First-principles data

wurtzite-type CoO(0001) surface with a bridging OH coverage of 5.7 nm⁻² (model of the native oxide of Co), reaction O-H* + Ru(EtCp)2 → O-Ru(EtCp)* + EtCpH (Ru(EtCp)2 = bis(ethylcyclopentadienyl)ruthenium) at a full inhibitor layer of 3-hexyne (bound by hexyne + H* → C6H11*; 2.8 per nm²), surface cell area 1.40 nm², p = 10 Pa; transition-state theory on optB88-vdW//r2SCAN+rVV10 (remark: not checked against measurements; from a constrained structure, not a true saddle; this method nearly closes the oxide's gap; with estimated vibrations); log10 of the forward rate constant from the adsorbed state (s⁻¹) at 250 °C: -52.1
clean (111) surface of copper, reaction Ru(tmm)(CO)3 → Ru(tmm)(CO)2* + CO* (Ru(tmm)(CO)3 = tricarbonyl(trimethylenemethane)ruthenium) at a full inhibitor layer of pivalic acid (bound by tBuCOOH → C5H9O2* + ½ H2; 3.4 per nm²), surface cell area 1.48 nm², p = 10 Pa; transition-state theory on optB88-vdW//r2SCAN+rVV10 (remark: not checked against measurements; an unconfirmed saddle; the inhibitors move aside, over an unknown barrier; with estimated vibrations); log10 of the forward rate constant from the adsorbed state (s⁻¹) at 250 °C: -14.6; log10 of the back-reaction rate constant in s⁻¹ at 250 °C: 1.1; log10(r_fwd / s⁻¹) per site at 250 °C, reverse reaction neglected: -23.3
clean (110) surface of tungsten, reaction Mo(NtBu)2(NMe2)2 → Mo(NtBu)2(NMe2)* + NMe2* (Mo(NtBu)2(NMe2)2 = bis(tert-butylimido)bis(dimethylamido)molybdenum) at a full inhibitor layer of butanethiol (bound by BuSH → C4H9S* + ½ H2; 6.1 per nm²), surface cell area 1.48 nm², p = 10 Pa; transition-state theory on rev-vdW-DF2//r2SCAN+rVV10 (remark: not checked against measurements; a surface atom is drawn up, over an unknown barrier; from a constrained structure, not a true saddle; with estimated vibrations); log10 of the forward rate constant from the adsorbed state (s⁻¹) at 250 °C: -80.4
SiC (4H polytype, (0001) surface, one OH bound to each top Si), reaction O-H* + HfCp(NMe2)3 → O-Hf(NMe2)3* + CpH (HfCp(NMe2)3 = (cyclopentadienyl)tris(dimethylamido)hafnium), surface cell area 0.98 nm², p = 10 Pa; transition-state theory on rev-vdW-DF2//r2SCAN+rVV10 (remark: this method missed its lab check on sticking probabilities; on the hexagonally stacked one of this polytype's two terraces; the saddle may be that of another motion; with estimated vibrations); log10 of the forward rate constant from the adsorbed state (s⁻¹) at 250 °C: -6.3
amorphous Si₃N₄ with F and NH surface densities of 4.3 and 4.3 nm⁻², respectively, reaction N-H* + Ru(PhEt)(Et-chd) → N-Ru(PhEt)(Et-chd·H)* (Ru(PhEt)(Et-chd) = (1-ethyl-1,4-cyclohexadiene)(ethylbenzene)ruthenium), surface cell area 1.16 nm², p = 10 Pa; transition-state theory on HSE06-D3(BJ)//r2SCAN+rVV10 (remark: r2SCAN+rVV10 missed its lab check on sticking probabilities; a lower path may exist; crowded by its periodic images; its edge-sharing tetrahedra may be unusually reactive; one patch of a glass that a learned potential made; the saddle may be that of another motion; the slab has a lower form; with estimated vibrations); log10 of the forward rate constant from the adsorbed state (s⁻¹) at 250 °C: -4.2
(2×1)-O/Mo(110) with 1/2 ML of O at 3-fold sites, reaction MoCl5 → MoCl4* + Cl* at a full inhibitor layer of butanethiol (bound by BuSH → C4H9S* + ½ H2; 5.0 per nm²), surface cell area 1.82 nm², p = 10 Pa; transition-state theory on rev-vdW-DF2//r2SCAN+rVV10 (remark: not checked against measurements; each molecule is taken to wait as the bound ion; from a constrained structure, not a true saddle; the adsorbed precursor is ionized, so this holds only at about one per cell; with estimated vibrations); log10 of the forward rate constant from the adsorbed state (s⁻¹) at 400 °C: -8.1
amorphous Al₂O₃ with 7.2 OH/nm², reaction Ru(dmpd)2 → Ru(dmpd)* + dmpd* (Ru(dmpd)2 = bis(2,4-dimethylpentadienyl)ruthenium), surface cell area 2.22 nm², p = 10 Pa; transition-state theory on rev-vdW-DF2//r2SCAN+rVV10 (remark: this method missed its lab check on sticking probabilities; a higher saddle may lie on the way; an approximate top, which may be no true saddle; one patch of a glass that a learned potential made; other bonds change too; the slab has a lower form; with estimated vibrations); log10 of the forward rate constant from the adsorbed state (s⁻¹) at 250 °C: -14.7
clean (111) surface of platinum, reaction Ru(EtCp)(dmpd) → Ru(EtCp)* + dmpd* (Ru(EtCp)(dmpd) = (2,4-dimethylpentadienyl)(ethylcyclopentadienyl)ruthenium), surface cell area 1.07 nm², p = 10 Pa; transition-state theory on optB88-vdW//r2SCAN+rVV10 (remark: r2SCAN+rVV10 missed its lab check on sticking probabilities; a higher saddle may lie on the way; crowded by its periodic images; its electronic state is in doubt; the adsorbed molecule has a nearly broken bond; the saddle may be that of another motion; with estimated vibrations); log10 of the forward rate constant from the adsorbed state (s⁻¹) at 250 °C: 2.7
pristine TiN(100), reaction [C4H9S]* + Ru(EtCp)(NC4H4) → EtCp* + [C4H9S]Ru(NC4H4) (Ru(EtCp)(NC4H4) = (ethylcyclopentadienyl)(pyrrolyl)ruthenium) at a full inhibitor layer of butanethiol (bound by BuSH → C4H9S* + ½ H2; 5.6 per nm²), surface cell area 1.78 nm², p = 10 Pa; transition-state theory on optB88-vdW//r2SCAN+rVV10 (remark: not checked against measurements; from a constrained structure, not a true saddle; its electronic state is in doubt; the reference layer relaxed to a lower form; with estimated vibrations); log10 of the forward rate constant from the adsorbed state (s⁻¹) at 250 °C: -69.2
hydroxylated monoclinic HfO2(-111), with 2.3 terminal OH and 2.3 bridging OH per nm², reaction Hf(NMe2)4 → Hf(NMe2)3* + NMe2* (Hf(NMe2)4 = tetrakis(dimethylamido)hafnium) at a full inhibitor layer of (dimethylamino)trimethylsilane (bound by SiMe3(NMe2) + H* → SiC3H9* + C2H7N; 3.1 per nm²), 1.31 nm² cell, gas at 10 Pa; transition-state theory on HSE06-D3(BJ)//r2SCAN+rVV10 (remark: not checked against measurements; from a constrained structure, not a true saddle; with estimated vibrations); log10 of the forward rate constant from the adsorbed state (s⁻¹) at 250 °C: -39.1
m-ZrO₂(-111) hydroxylated with 4.5 bridging OH nm⁻², reaction O-H* + Ru(cymene)(chd) → O-Ru(chd)(cymene·H)* (Ru(cymene)(chd) = (1,3-cyclohexadiene)(p-cymene)ruthenium), surface cell area 1.33 nm², p = 10 Pa; transition-state theory on rev-vdW-DF2//r2SCAN+rVV10 (remark: this method missed its lab check on sticking probabilities; a lower path may exist; with estimated vibrations); log10 of the forward rate constant from the adsorbed state (s⁻¹) at 250 °C: -1.4
native oxide of molybdenum, modeled as amorphous MoO₃ with 4.1 OH per nm², reaction O-[C3H9Si]* + MoCl5 → O-MoCl4* + [C3H9Si]Cl at a full inhibitor layer of (dimethylamino)trimethylsilane (bound by SiMe3(NMe2) + H* → SiC3H9* + C2H7N; 2.7 per nm²), less one molecule per cell,, surface cell area 1.46 nm², p = 10 Pa; transition-state theory on optB88-vdW//r2SCAN+rVV10 (remark: not checked against measurements; may be too low, as electrons probably enter the slab's coarsely sampled conduction band; one patch of a glass that a learned potential made; with estimated vibrations); log10 of the forward rate constant from the adsorbed state (s⁻¹) at 400 °C: -9.0